{"compound": "isolated slab with 8 metal-atom layers built from bulk P42/nmc Hf0.5Zr0.5O2 in the (001) orientation", "system": "indexed using lattice parameters 3.6, 3.6 and 5.2 Å, alternating planes of hafnium and zirconium, uptake of 2 H2O per 26 Å² cell on each face", "method": "HSE06 on r2SCAN+rVV10 geometries", "remark": "not checked against measurements; it may have no barrier to the lower form; sensitive to the arrangement of H; only metastable; the k-mesh can miss a band edge", "surface ionization potential on the side where the vacuum level lies higher [eV]": 6.69, "lower of the two faces' vacuum levels minus the valence band edge energy [eV]": 5.83, "electron affinity (EA) at the higher-vacuum-level face [eV]": 1.46, "lower-vacuum-level-side electron affinity [eV]": 0.60, "calculated energy gap (counting any surface states) [eV]": 5.23}